r²SCAN ΔSCF on r²SCAN+rVV10 geometries predicts that an F atom (bonded to B, and to Al of the surface) of intact adsorbed BF3 on bare α-Al2O3(0001) (coverage 0.73 per nm²) (remark: not checked against measurements; partly dissociated, with a bond stretched by over 18%) has a F 1s BE shift (reference: F attached to B in BF3 vapor) of -2.83 eV, a F 1s binding-energy shift excluding final-state relaxation, relative to F bound to B in gaseous BF3 of -0.93 eV and a final-state contribution to the F 1s core-level shift relative to F bonded to B in gas-phase BF3 of -1.90 eV.
HSE06 ΔSCF on r²SCAN+rVV10 geometries gives an F atom (in F5Mo; bonded to Mo, and to Hf of the surface; one of 2 alike) of the adsorbed product of the step MoF6 → MoF5* + F* on clean (-111)-oriented monoclinic HfO2 surface (coverage 0.76 per nm²) (remark: not checked against measurements; the product may have lower forms) a F 1s BE shift (reference: F attached to Mo in MoF6 vapor) of -3.02 eV.
r²SCAN ΔSCF on r²SCAN+rVV10 geometries predicts that an F atom (bonded to Ta, and to Ru of the surface; one of 3 alike) of intact adsorbed TaF5 on clean Ru(0001) surface (coverage 0.99 per nm²) (remark: not checked against measurements) has a chemical shift ΔE_b of the F 1s photoelectron line against TaF5 vapour (F on Ta, 1.88 Å from its non-hydrogen neighbour) once the substrate's work function before adsorption is added of -3.08 eV, an initial-state part of the F 1s shift (relative to F bonded to Ta in gaseous TaF5, 1.88 Å from its heavy neighbour, after adding the adsorbate-free surface's work function) of -0.03 eV and a final-state (screening) part of the F 1s shift (relative to F bonded to Ta in gaseous TaF5, 1.88 Å from its heavy neighbour, after adding the adsorbate-free surface's work function) of -3.05 eV.
HSE06 ΔSCF on r²SCAN+rVV10 geometries predicts that an F atom (in C2H5F4W; bonded to W) of the adsorbed product of the step O-WF5* + BEt3 → O-WEtF4* + BEt2F (earlier: WF6 binds at O-H and loses F as HF) on α-cristobalite SiO2(101) slab with single (Q3) silanols at a coverage of 4.9 nm⁻² (coverage 0.61 per nm²) (remark: not checked against measurements; the product may have lower forms; less sure, as electrons probably drifted into a level that the hole pulls down) has a F 1s BE shift (reference: F attached to W in WF6 vapor) of -1.44 eV.